Relaxed structures from a DFT study of these cases:
- a 2-atom Sn cluster on bare TaC(100)
- a single Sn adatom on bare TaC(100)
- a 3-atom Sn cluster on bare TaC(100)
- a 4-atom Sn cluster on bare TaC(100)
- a 5-atom Sn cluster on bare TaC(100)
- a 6-atom Sn cluster on bare TaC(100)

They can include metastable forms and reference structures, such as a clean host or a free molecule. Learned potentials proposed many of the starting structures, and made any amorphous part.

A slab (C52Sn5Ta52), relaxed in PBEsol with the first 52 atoms held:
109
Lattice="11.3545 0 0 0 11.3545 0 0 0 25.2" pbc="T T F"
C 0 0 2
Ta 2.184 0.437 2
C 4.367 0.873 2
Ta 6.551 1.31 2
C 8.734 1.747 2
Ta 10.918 2.184 2
C 1.747 2.62 2
Ta 3.93 3.057 2
C 6.114 3.494 2
Ta 8.298 3.93 2
C 10.481 4.367 2
Ta 1.31 4.804 2
C 3.494 5.24 2
Ta 5.677 5.677 2
C 7.861 6.114 2
Ta 10.044 6.551 2
C 0.873 6.987 2
Ta 3.057 7.424 2
C 5.24 7.861 2
Ta 7.424 8.298 2
C 9.608 8.734 2
Ta 0.437 9.171 2
C 2.62 9.608 2
Ta 4.804 10.044 2
C 6.987 10.481 2
Ta 9.171 10.918 2
Ta 0 0 4.227
C 2.184 0.437 4.227
Ta 4.367 0.873 4.227
C 6.551 1.31 4.227
Ta 8.734 1.747 4.227
C 10.918 2.184 4.227
Ta 1.747 2.62 4.227
C 3.93 3.057 4.227
Ta 6.114 3.494 4.227
C 8.298 3.93 4.227
Ta 10.481 4.367 4.227
C 1.31 4.804 4.227
Ta 3.494 5.24 4.227
C 5.677 5.677 4.227
Ta 7.861 6.114 4.227
C 10.044 6.551 4.227
Ta 0.873 6.987 4.227
C 3.057 7.424 4.227
Ta 5.24 7.861 4.227
C 7.424 8.298 4.227
Ta 9.608 8.734 4.227
C 0.437 9.171 4.227
Ta 2.62 9.608 4.227
C 4.804 10.044 4.227
Ta 6.987 10.481 4.227
C 9.171 10.918 4.227
Ta 2.176 0.419 6.394
Ta 6.563 1.316 6.394
Ta 10.907 2.179 6.39
Ta 3.942 3.055 6.374
Ta 1.294 4.808 6.384
Ta 5.69 5.681 6.405
Ta 3.048 7.438 6.402
Ta 7.431 8.304 6.437
Ta 0.425 9.167 6.444
Ta 4.806 10.041 6.398
Ta 9.174 10.912 6.412
C 4.369 0.873 6.458
C 8.736 1.748 6.468
C 1.748 2.615 6.453
C 6.112 3.498 6.46
Ta 8.299 3.939 6.457
C 10.479 4.369 6.461
C 3.491 5.241 6.456
C 7.864 6.117 6.485
Ta 10.035 6.553 6.478
C 0.869 6.984 6.473
C 5.237 7.859 6.452
C 9.605 8.736 6.491
C 2.619 9.605 6.453
C 6.988 10.485 6.46
C 11.353 11.35 6.461
Ta 4.363 0.878 8.523
Ta 1.769 2.617 8.513
Ta 3.493 5.227 8.518
Ta 5.184 7.842 8.545
Ta 2.668 9.625 8.55
Ta 0.007 0.052 8.562
Ta 8.738 1.717 8.561
Ta 6.058 3.484 8.551
C 8.304 3.939 8.614
Ta 10.539 4.302 8.582
Ta 7.803 6.107 8.617
Ta 0.934 6.958 8.569
C 7.436 8.3 8.615
Ta 9.597 8.807 8.648
C 0.427 9.149 8.613
Ta 6.959 10.53 8.558
C 2.198 0.443 8.68
C 6.541 1.313 8.701
C 10.935 2.173 8.715
C 3.925 3.055 8.701
C 1.33 4.788 8.683
C 5.651 5.68 8.692
C 10.022 6.562 8.677
C 3.064 7.414 8.709
C 4.793 10.056 8.694
C 9.168 10.939 8.72
Sn 8.16 3.807 10.849
Sn 7.064 8.472 10.838
Sn 0.682 9.467 10.835
Sn 10.22 6.078 10.929
Sn 9.624 8.599 12.169

A slab (C52Sn6Ta52), relaxed in r2SCAN+rVV10 with the first 52 atoms held:
110
Lattice="11.3545 0 0 0 11.3545 0 0 0 25.2" pbc="T T F"
C 0 0 2
Ta 2.184 0.437 2
C 4.367 0.873 2
Ta 6.551 1.31 2
C 8.734 1.747 2
Ta 10.918 2.184 2
C 1.747 2.62 2
Ta 3.93 3.057 2
C 6.114 3.494 2
Ta 8.298 3.93 2
C 10.481 4.367 2
Ta 1.31 4.804 2
C 3.494 5.24 2
Ta 5.677 5.677 2
C 7.861 6.114 2
Ta 10.044 6.551 2
C 0.873 6.987 2
Ta 3.057 7.424 2
C 5.24 7.861 2
Ta 7.424 8.298 2
C 9.608 8.734 2
Ta 0.437 9.171 2
C 2.62 9.608 2
Ta 4.804 10.044 2
C 6.987 10.481 2
Ta 9.171 10.918 2
Ta 0 0 4.227
C 2.184 0.437 4.227
Ta 4.367 0.873 4.227
C 6.551 1.31 4.227
Ta 8.734 1.747 4.227
C 10.918 2.184 4.227
Ta 1.747 2.62 4.227
C 3.93 3.057 4.227
Ta 6.114 3.494 4.227
C 8.298 3.93 4.227
Ta 10.481 4.367 4.227
C 1.31 4.804 4.227
Ta 3.494 5.24 4.227
C 5.677 5.677 4.227
Ta 7.861 6.114 4.227
C 10.044 6.551 4.227
Ta 0.873 6.987 4.227
C 3.057 7.424 4.227
Ta 5.24 7.861 4.227
C 7.424 8.298 4.227
Ta 9.608 8.734 4.227
C 0.437 9.171 4.227
Ta 2.62 9.608 4.227
C 4.804 10.044 4.227
Ta 6.987 10.481 4.227
C 9.171 10.918 4.227
Ta 3.926 3.051 6.415
Ta 8.309 3.922 6.443
Ta 1.301 4.795 6.45
Ta 5.676 5.667 6.388
Ta 10.045 6.551 6.412
Ta 3.046 7.426 6.395
Ta 7.426 8.305 6.393
Ta 0.439 9.171 6.411
Ta 4.798 10.055 6.4
Ta 9.178 10.929 6.445
C 0.003 0.004 6.49
Ta 2.186 0.443 6.456
C 4.367 0.876 6.488
Ta 6.55 1.31 6.468
C 8.738 1.748 6.507
Ta 10.921 2.183 6.455
C 1.744 2.619 6.5
C 6.115 3.489 6.485
C 10.482 4.364 6.491
C 3.49 5.239 6.481
C 7.858 6.117 6.481
C 0.869 6.987 6.48
C 5.237 7.86 6.474
C 9.608 8.734 6.48
C 2.619 9.608 6.482
C 6.987 10.485 6.484
Ta 5.228 7.846 8.544
C 2.182 0.434 8.638
Ta 4.372 0.877 8.614
Ta 1.794 2.634 8.649
Ta 6.064 3.546 8.59
C 8.296 3.933 8.645
Ta 10.479 4.442 8.621
C 1.308 4.803 8.624
Ta 3.516 5.261 8.58
Ta 7.838 6.155 8.573
Ta 0.869 7.026 8.581
Ta 9.608 8.695 8.575
Ta 2.641 9.564 8.584
Ta 6.948 10.407 8.589
C 9.166 10.918 8.648
Ta 0.03 11.283 8.614
C 6.556 1.312 8.686
Ta 8.729 1.747 8.668
C 10.925 2.186 8.717
C 3.946 3.067 8.705
C 5.662 5.689 8.718
C 10.034 6.568 8.72
C 3.062 7.433 8.713
C 7.409 8.286 8.721
C 0.431 9.151 8.72
C 4.807 10.026 8.703
Sn 2.263 0.357 10.892
Sn 8.241 4.033 10.921
Sn 1.355 4.891 10.875
Sn 9.142 10.815 10.924
Sn 6.515 1.316 10.982
Sn 10.984 2.211 11.098

A slab (C52Sn6Ta52), relaxed in r2SCAN+rVV10 with the first 52 atoms held:
110
Lattice="11.3545 0 0 0 11.3545 0 0 0 25.2" pbc="T T F"
C 0 0 2
Ta 2.184 0.437 2
C 4.367 0.873 2
Ta 6.551 1.31 2
C 8.734 1.747 2
Ta 10.918 2.184 2
C 1.747 2.62 2
Ta 3.93 3.057 2
C 6.114 3.494 2
Ta 8.298 3.93 2
C 10.481 4.367 2
Ta 1.31 4.804 2
C 3.494 5.24 2
Ta 5.677 5.677 2
C 7.861 6.114 2
Ta 10.044 6.551 2
C 0.873 6.987 2
Ta 3.057 7.424 2
C 5.24 7.861 2
Ta 7.424 8.298 2
C 9.608 8.734 2
Ta 0.437 9.171 2
C 2.62 9.608 2
Ta 4.804 10.044 2
C 6.987 10.481 2
Ta 9.171 10.918 2
Ta 0 0 4.227
C 2.184 0.437 4.227
Ta 4.367 0.873 4.227
C 6.551 1.31 4.227
Ta 8.734 1.747 4.227
C 10.918 2.184 4.227
Ta 1.747 2.62 4.227
C 3.93 3.057 4.227
Ta 6.114 3.494 4.227
C 8.298 3.93 4.227
Ta 10.481 4.367 4.227
C 1.31 4.804 4.227
Ta 3.494 5.24 4.227
C 5.677 5.677 4.227
Ta 7.861 6.114 4.227
C 10.044 6.551 4.227
Ta 0.873 6.987 4.227
C 3.057 7.424 4.227
Ta 5.24 7.861 4.227
C 7.424 8.298 4.227
Ta 9.608 8.734 4.227
C 0.437 9.171 4.227
Ta 2.62 9.608 4.227
C 4.804 10.044 4.227
Ta 6.987 10.481 4.227
C 9.171 10.918 4.227
Ta 2.185 0.425 6.419
Ta 3.934 3.045 6.387
Ta 8.306 3.932 6.424
Ta 1.3 4.806 6.404
Ta 5.685 5.676 6.387
Ta 3.051 7.437 6.403
Ta 7.426 8.303 6.406
Ta 9.17 10.92 6.446
C 11.349 0.001 6.487
C 4.37 0.867 6.482
Ta 6.557 1.31 6.457
C 8.739 1.744 6.491
Ta 10.912 2.189 6.451
C 1.747 2.621 6.48
C 6.115 3.495 6.482
C 10.482 4.369 6.477
C 3.494 5.239 6.473
C 7.861 6.116 6.483
Ta 10.046 6.547 6.462
C 0.868 6.988 6.486
C 5.242 7.862 6.481
C 9.612 8.735 6.494
Ta 0.442 9.172 6.459
C 2.62 9.608 6.479
Ta 4.798 10.047 6.466
C 6.985 10.485 6.496
Ta 3.5 5.232 8.543
Ta 0.057 0.025 8.613
Ta 4.316 0.912 8.601
Ta 8.727 1.803 8.623
C 10.922 2.183 8.642
Ta 1.782 2.641 8.579
Ta 6.099 3.539 8.573
Ta 10.482 4.376 8.609
Ta 7.821 6.108 8.579
C 10.044 6.554 8.646
Ta 0.934 6.945 8.607
Ta 5.244 7.807 8.573
Ta 9.57 8.713 8.626
Ta 2.63 9.604 8.605
Ta 6.977 10.427 8.632
C 2.188 0.439 8.708
C 6.552 1.308 8.659
C 3.92 3.066 8.72
C 8.286 3.94 8.71
C 1.333 4.802 8.702
C 5.675 5.677 8.745
C 3.065 7.406 8.708
C 7.418 8.293 8.704
C 0.43 9.167 8.669
C 4.804 10.046 8.651
C 9.171 10.926 8.705
Sn 6.455 1.334 10.937
Sn 10.984 2.265 10.907
Sn 10.055 6.509 10.907
Sn 4.752 10.036 10.91
Sn 0.518 9.103 10.957
Sn 9.221 10.999 11.046

A slab (C52Sn6Ta52), relaxed in r2SCAN+rVV10 with the first 52 atoms held:
110
Lattice="11.3545 0 0 0 11.3545 0 0 0 25.2" pbc="T T F"
C 0 0 2
Ta 2.184 0.437 2
C 4.367 0.873 2
Ta 6.551 1.31 2
C 8.734 1.747 2
Ta 10.918 2.184 2
C 1.747 2.62 2
Ta 3.93 3.057 2
C 6.114 3.494 2
Ta 8.298 3.93 2
C 10.481 4.367 2
Ta 1.31 4.804 2
C 3.494 5.24 2
Ta 5.677 5.677 2
C 7.861 6.114 2
Ta 10.044 6.551 2
C 0.873 6.987 2
Ta 3.057 7.424 2
C 5.24 7.861 2
Ta 7.424 8.298 2
C 9.608 8.734 2
Ta 0.437 9.171 2
C 2.62 9.608 2
Ta 4.804 10.044 2
C 6.987 10.481 2
Ta 9.171 10.918 2
Ta 0 0 4.227
C 2.184 0.437 4.227
Ta 4.367 0.873 4.227
C 6.551 1.31 4.227
Ta 8.734 1.747 4.227
C 10.918 2.184 4.227
Ta 1.747 2.62 4.227
C 3.93 3.057 4.227
Ta 6.114 3.494 4.227
C 8.298 3.93 4.227
Ta 10.481 4.367 4.227
C 1.31 4.804 4.227
Ta 3.494 5.24 4.227
C 5.677 5.677 4.227
Ta 7.861 6.114 4.227
C 10.044 6.551 4.227
Ta 0.873 6.987 4.227
C 3.057 7.424 4.227
Ta 5.24 7.861 4.227
C 7.424 8.298 4.227
Ta 9.608 8.734 4.227
C 0.437 9.171 4.227
Ta 2.62 9.608 4.227
C 4.804 10.044 4.227
Ta 6.987 10.481 4.227
C 9.171 10.918 4.227
Ta 2.176 0.444 6.388
Ta 6.557 1.309 6.396
Ta 3.924 3.069 6.4
Ta 8.292 3.947 6.443
Ta 5.678 5.684 6.429
Ta 3.063 7.413 6.399
Ta 0.432 9.164 6.397
Ta 4.816 10.028 6.397
Ta 9.168 10.907 6.417
C 0 -0.001 6.481
C 4.367 0.871 6.466
C 8.734 1.746 6.468
Ta 10.915 2.192 6.456
C 1.743 2.622 6.473
C 6.111 3.494 6.473
C 10.48 4.372 6.513
Ta 1.302 4.806 6.455
C 3.489 5.239 6.482
C 7.853 6.112 6.506
Ta 10.034 6.549 6.47
C 0.868 6.987 6.466
C 5.245 7.858 6.473
Ta 7.417 8.284 6.46
C 9.608 8.729 6.49
C 2.624 9.608 6.467
C 6.989 10.477 6.467
Ta 4.378 0.856 8.536
Ta 2.629 9.63 8.535
Ta 8.694 1.672 8.565
Ta 1.819 2.561 8.579
Ta 6.063 3.461 8.574
Ta 3.522 5.241 8.581
Ta 0.941 7.068 8.579
Ta 5.175 7.867 8.594
C 7.446 8.289 8.646
Ta 9.63 8.787 8.595
Ta 6.968 10.513 8.572
Ta 0.022 11.326 8.575
C 2.195 0.429 8.716
C 6.538 1.292 8.713
C 10.906 2.188 8.668
C 3.932 3.044 8.728
C 8.304 3.939 8.657
Ta 10.478 4.367 8.662
C 1.299 4.806 8.663
C 5.659 5.667 8.744
Ta 7.768 6.121 8.672
C 10.035 6.545 8.699
C 3.059 7.432 8.741
C 0.451 9.194 8.711
C 4.793 10.054 8.693
C 9.172 10.921 8.723
Sn 8.049 3.563 10.921
Sn 7.015 8.53 10.887
Sn 10.976 2.101 10.953
Sn 1.444 4.659 10.961
Sn 10.558 6.792 10.966
Sn 8.058 6.155 12.201

A slab (C52Sn6Ta52), relaxed in RPBE with the first 52 atoms held:
110
Lattice="11.3545 0 0 0 11.3545 0 0 0 25.2" pbc="T T F"
C 0 0 2
Ta 2.184 0.437 2
C 4.367 0.873 2
Ta 6.551 1.31 2
C 8.734 1.747 2
Ta 10.918 2.184 2
C 1.747 2.62 2
Ta 3.93 3.057 2
C 6.114 3.494 2
Ta 8.298 3.93 2
C 10.481 4.367 2
Ta 1.31 4.804 2
C 3.494 5.24 2
Ta 5.677 5.677 2
C 7.861 6.114 2
Ta 10.044 6.551 2
C 0.873 6.987 2
Ta 3.057 7.424 2
C 5.24 7.861 2
Ta 7.424 8.298 2
C 9.608 8.734 2
Ta 0.437 9.171 2
C 2.62 9.608 2
Ta 4.804 10.044 2
C 6.987 10.481 2
Ta 9.171 10.918 2
Ta 0 0 4.227
C 2.184 0.437 4.227
Ta 4.367 0.873 4.227
C 6.551 1.31 4.227
Ta 8.734 1.747 4.227
C 10.918 2.184 4.227
Ta 1.747 2.62 4.227
C 3.93 3.057 4.227
Ta 6.114 3.494 4.227
C 8.298 3.93 4.227
Ta 10.481 4.367 4.227
C 1.31 4.804 4.227
Ta 3.494 5.24 4.227
C 5.677 5.677 4.227
Ta 7.861 6.114 4.227
C 10.044 6.551 4.227
Ta 0.873 6.987 4.227
C 3.057 7.424 4.227
Ta 5.24 7.861 4.227
C 7.424 8.298 4.227
Ta 9.608 8.734 4.227
C 0.437 9.171 4.227
Ta 2.62 9.608 4.227
C 4.804 10.044 4.227
Ta 6.987 10.481 4.227
C 9.171 10.918 4.227
Ta 3.927 3.05 6.45
Ta 5.677 5.668 6.419
Ta 10.045 6.549 6.445
Ta 3.047 7.425 6.423
Ta 7.425 8.303 6.424
Ta 0.436 9.172 6.443
Ta 4.8 10.053 6.432
C 0.002 0.004 6.521
Ta 2.186 0.443 6.49
C 4.366 0.875 6.512
Ta 6.547 1.31 6.496
C 8.736 1.748 6.539
Ta 10.921 2.183 6.483
C 1.745 2.619 6.529
C 6.115 3.49 6.514
Ta 8.306 3.926 6.475
C 10.482 4.364 6.521
Ta 1.303 4.796 6.481
C 3.492 5.238 6.508
C 7.859 6.116 6.508
C 0.87 6.986 6.507
C 5.237 7.861 6.5
C 9.606 8.734 6.507
C 2.619 9.608 6.508
C 6.987 10.485 6.513
Ta 9.177 10.927 6.477
Ta 6.072 3.538 8.649
Ta 3.52 5.258 8.63
Ta 7.842 6.154 8.627
Ta 0.868 7.022 8.631
Ta 5.229 7.849 8.595
Ta 9.608 8.698 8.629
Ta 2.635 9.564 8.632
Ta 6.95 10.419 8.645
C 2.182 0.432 8.718
Ta 4.371 0.875 8.666
Ta 8.728 1.747 8.729
Ta 1.785 2.631 8.705
C 8.296 3.933 8.719
Ta 10.48 4.427 8.681
C 1.311 4.804 8.701
C 9.165 10.917 8.722
Ta 0.023 11.297 8.675
C 6.555 1.312 8.756
C 10.925 2.185 8.787
C 3.945 3.066 8.777
C 5.665 5.689 8.789
C 10.036 6.566 8.792
C 3.062 7.43 8.782
C 7.41 8.287 8.792
C 0.431 9.153 8.792
C 4.804 10.026 8.773
Sn 2.289 0.346 11.02
Sn 8.221 4.071 11.046
Sn 1.368 4.905 10.999
Sn 9.133 10.779 11.048
Sn 6.455 1.305 11.111
Sn 10.965 2.202 11.242

A slab (C52Sn6Ta52), relaxed in PBEsol with the first 52 atoms held:
110
Lattice="11.3545 0 0 0 11.3545 0 0 0 25.2" pbc="T T F"
C 0 0 2
Ta 2.184 0.437 2
C 4.367 0.873 2
Ta 6.551 1.31 2
C 8.734 1.747 2
Ta 10.918 2.184 2
C 1.747 2.62 2
Ta 3.93 3.057 2
C 6.114 3.494 2
Ta 8.298 3.93 2
C 10.481 4.367 2
Ta 1.31 4.804 2
C 3.494 5.24 2
Ta 5.677 5.677 2
C 7.861 6.114 2
Ta 10.044 6.551 2
C 0.873 6.987 2
Ta 3.057 7.424 2
C 5.24 7.861 2
Ta 7.424 8.298 2
C 9.608 8.734 2
Ta 0.437 9.171 2
C 2.62 9.608 2
Ta 4.804 10.044 2
C 6.987 10.481 2
Ta 9.171 10.918 2
Ta 0 0 4.227
C 2.184 0.437 4.227
Ta 4.367 0.873 4.227
C 6.551 1.31 4.227
Ta 8.734 1.747 4.227
C 10.918 2.184 4.227
Ta 1.747 2.62 4.227
C 3.93 3.057 4.227
Ta 6.114 3.494 4.227
C 8.298 3.93 4.227
Ta 10.481 4.367 4.227
C 1.31 4.804 4.227
Ta 3.494 5.24 4.227
C 5.677 5.677 4.227
Ta 7.861 6.114 4.227
C 10.044 6.551 4.227
Ta 0.873 6.987 4.227
C 3.057 7.424 4.227
Ta 5.24 7.861 4.227
C 7.424 8.298 4.227
Ta 9.608 8.734 4.227
C 0.437 9.171 4.227
Ta 2.62 9.608 4.227
C 4.804 10.044 4.227
Ta 6.987 10.481 4.227
C 9.171 10.918 4.227
Ta 2.185 0.44 6.443
Ta 10.921 2.184 6.449
Ta 3.929 3.05 6.408
Ta 8.308 3.926 6.435
Ta 1.304 4.797 6.437
Ta 5.675 5.671 6.382
Ta 10.045 6.552 6.403
Ta 3.048 7.425 6.387
Ta 7.425 8.301 6.386
Ta 0.437 9.169 6.402
Ta 4.798 10.053 6.394
Ta 9.177 10.926 6.436
C 0.003 0.003 6.47
C 4.366 0.875 6.466
Ta 6.547 1.31 6.452
C 8.737 1.748 6.484
C 1.746 2.619 6.477
C 6.115 3.491 6.465
C 10.483 4.364 6.47
C 3.492 5.238 6.463
C 7.859 6.117 6.463
C 0.87 6.987 6.462
C 5.237 7.861 6.457
C 9.607 8.733 6.462
C 2.618 9.607 6.463
C 6.986 10.484 6.465
Ta 7.84 6.154 8.548
Ta 5.229 7.848 8.522
C 2.181 0.433 8.622
Ta 4.37 0.875 8.583
Ta 8.727 1.746 8.63
Ta 1.795 2.633 8.61
Ta 6.066 3.545 8.564
C 8.296 3.932 8.63
Ta 10.479 4.44 8.589
C 1.31 4.801 8.609
Ta 3.517 5.26 8.552
Ta 0.87 7.023 8.554
Ta 9.608 8.697 8.552
Ta 2.637 9.565 8.555
Ta 6.949 10.411 8.562
C 9.164 10.918 8.63
Ta 0.028 11.284 8.585
C 6.555 1.312 8.66
C 10.925 2.185 8.693
C 3.946 3.067 8.689
C 5.665 5.689 8.699
C 10.035 6.567 8.702
C 3.061 7.43 8.694
C 7.41 8.288 8.702
C 0.432 9.152 8.702
C 4.804 10.027 8.687
Sn 1.342 4.879 10.848
Sn 2.266 0.373 10.865
Sn 6.499 1.306 10.938
Sn 8.251 4.017 10.891
Sn 9.149 10.821 10.889
Sn 10.972 2.196 11.041

A slab (C52Sn6Ta52), relaxed in RPBE with the first 52 atoms held:
110
Lattice="11.3545 0 0 0 11.3545 0 0 0 25.2" pbc="T T F"
C 0 0 2
Ta 2.184 0.437 2
C 4.367 0.873 2
Ta 6.551 1.31 2
C 8.734 1.747 2
Ta 10.918 2.184 2
C 1.747 2.62 2
Ta 3.93 3.057 2
C 6.114 3.494 2
Ta 8.298 3.93 2
C 10.481 4.367 2
Ta 1.31 4.804 2
C 3.494 5.24 2
Ta 5.677 5.677 2
C 7.861 6.114 2
Ta 10.044 6.551 2
C 0.873 6.987 2
Ta 3.057 7.424 2
C 5.24 7.861 2
Ta 7.424 8.298 2
C 9.608 8.734 2
Ta 0.437 9.171 2
C 2.62 9.608 2
Ta 4.804 10.044 2
C 6.987 10.481 2
Ta 9.171 10.918 2
Ta 0 0 4.227
C 2.184 0.437 4.227
Ta 4.367 0.873 4.227
C 6.551 1.31 4.227
Ta 8.734 1.747 4.227
C 10.918 2.184 4.227
Ta 1.747 2.62 4.227
C 3.93 3.057 4.227
Ta 6.114 3.494 4.227
C 8.298 3.93 4.227
Ta 10.481 4.367 4.227
C 1.31 4.804 4.227
Ta 3.494 5.24 4.227
C 5.677 5.677 4.227
Ta 7.861 6.114 4.227
C 10.044 6.551 4.227
Ta 0.873 6.987 4.227
C 3.057 7.424 4.227
Ta 5.24 7.861 4.227
C 7.424 8.298 4.227
Ta 9.608 8.734 4.227
C 0.437 9.171 4.227
Ta 2.62 9.608 4.227
C 4.804 10.044 4.227
Ta 6.987 10.481 4.227
C 9.171 10.918 4.227
Ta 2.179 0.443 6.423
Ta 6.556 1.309 6.429
Ta 3.926 3.067 6.435
Ta 3.059 7.414 6.434
Ta 0.431 9.164 6.429
Ta 4.814 10.032 6.429
C 4.367 0.872 6.493
C 8.736 1.747 6.499
Ta 10.919 2.189 6.485
C 1.745 2.622 6.504
C 6.113 3.494 6.502
Ta 8.296 3.942 6.473
C 10.481 4.37 6.545
Ta 1.304 4.804 6.486
C 3.492 5.24 6.511
Ta 5.682 5.683 6.46
C 7.857 6.112 6.537
Ta 10.04 6.549 6.5
C 0.87 6.986 6.499
C 5.244 7.859 6.505
Ta 7.422 8.289 6.491
C 9.609 8.73 6.52
C 2.623 9.607 6.493
C 6.99 10.478 6.494
Ta 9.17 10.91 6.451
C 0.002 11.353 6.51
Ta 4.375 0.859 8.589
Ta 8.702 1.684 8.624
Ta 1.809 2.571 8.64
Ta 6.071 3.467 8.626
Ta 3.522 5.242 8.639
Ta 0.927 7.05 8.643
Ta 5.189 7.866 8.645
Ta 2.63 9.623 8.588
Ta 6.97 10.514 8.627
Ta 0.021 11.327 8.631
C 10.91 2.184 8.742
C 8.303 3.937 8.732
Ta 10.48 4.366 8.722
C 1.304 4.804 8.734
Ta 7.789 6.12 8.725
C 7.44 8.291 8.714
Ta 9.626 8.78 8.655
C 2.196 0.427 8.787
C 6.54 1.298 8.784
C 3.935 3.045 8.799
C 5.663 5.67 8.814
C 10.036 6.546 8.779
C 3.061 7.431 8.811
C 0.451 9.189 8.784
C 4.794 10.053 8.764
C 9.173 10.922 8.792
Sn 7.089 8.586 11.009
Sn 11.009 2.077 11.088
Sn 8.064 3.543 11.058
Sn 1.507 4.671 11.088
Sn 10.531 6.814 11.124
Sn 7.995 6.15 12.422

A slab (C52Sn6Ta52), relaxed in PBEsol with the first 52 atoms held:
110
Lattice="11.3545 0 0 0 11.3545 0 0 0 25.2" pbc="T T F"
C 0 0 2
Ta 2.184 0.437 2
C 4.367 0.873 2
Ta 6.551 1.31 2
C 8.734 1.747 2
Ta 10.918 2.184 2
C 1.747 2.62 2
Ta 3.93 3.057 2
C 6.114 3.494 2
Ta 8.298 3.93 2
C 10.481 4.367 2
Ta 1.31 4.804 2
C 3.494 5.24 2
Ta 5.677 5.677 2
C 7.861 6.114 2
Ta 10.044 6.551 2
C 0.873 6.987 2
Ta 3.057 7.424 2
C 5.24 7.861 2
Ta 7.424 8.298 2
C 9.608 8.734 2
Ta 0.437 9.171 2
C 2.62 9.608 2
Ta 4.804 10.044 2
C 6.987 10.481 2
Ta 9.171 10.918 2
Ta 0 0 4.227
C 2.184 0.437 4.227
Ta 4.367 0.873 4.227
C 6.551 1.31 4.227
Ta 8.734 1.747 4.227
C 10.918 2.184 4.227
Ta 1.747 2.62 4.227
C 3.93 3.057 4.227
Ta 6.114 3.494 4.227
C 8.298 3.93 4.227
Ta 10.481 4.367 4.227
C 1.31 4.804 4.227
Ta 3.494 5.24 4.227
C 5.677 5.677 4.227
Ta 7.861 6.114 4.227
C 10.044 6.551 4.227
Ta 0.873 6.987 4.227
C 3.057 7.424 4.227
Ta 5.24 7.861 4.227
C 7.424 8.298 4.227
Ta 9.608 8.734 4.227
C 0.437 9.171 4.227
Ta 2.62 9.608 4.227
C 4.804 10.044 4.227
Ta 6.987 10.481 4.227
C 9.171 10.918 4.227
Ta 2.178 0.444 6.385
Ta 6.555 1.308 6.388
C 8.735 1.744 6.449
Ta 10.919 2.189 6.442
Ta 3.927 3.067 6.394
Ta 8.295 3.943 6.431
Ta 1.304 4.806 6.444
Ta 5.681 5.682 6.414
Ta 3.06 7.415 6.394
Ta 7.426 8.288 6.442
Ta 0.431 9.165 6.391
Ta 4.813 10.034 6.39
C 6.99 10.479 6.449
Ta 9.171 10.908 6.407
C 0.001 0 6.464
C 4.366 0.873 6.45
C 1.746 2.623 6.456
C 6.113 3.494 6.459
C 10.48 4.372 6.492
C 3.491 5.24 6.465
C 7.855 6.111 6.487
Ta 10.037 6.552 6.455
C 0.869 6.989 6.453
C 5.245 7.859 6.463
C 9.61 8.73 6.471
C 2.624 9.607 6.451
Ta 4.374 0.86 8.516
Ta 8.697 1.671 8.54
Ta 6.07 3.467 8.547
Ta 2.63 9.626 8.515
Ta 6.964 10.516 8.545
C 10.908 2.186 8.646
Ta 1.816 2.568 8.556
C 8.303 3.938 8.635
Ta 10.48 4.363 8.629
C 1.3 4.807 8.642
Ta 3.524 5.245 8.557
Ta 7.777 6.121 8.64
Ta 0.935 7.061 8.559
Ta 5.19 7.869 8.564
C 7.441 8.289 8.615
Ta 9.63 8.786 8.575
Ta 0.022 11.327 8.552
C 2.195 0.429 8.696
C 6.538 1.297 8.694
C 3.933 3.046 8.708
C 5.663 5.671 8.727
C 10.035 6.544 8.674
C 3.063 7.433 8.717
C 0.451 9.191 8.697
C 4.795 10.054 8.679
C 9.172 10.922 8.7
Sn 7.182 8.585 10.847
Sn 11.011 2.108 10.915
Sn 8.131 3.544 10.884
Sn 1.46 4.702 10.915
Sn 10.477 6.784 10.935
Sn 7.958 6.119 12.155
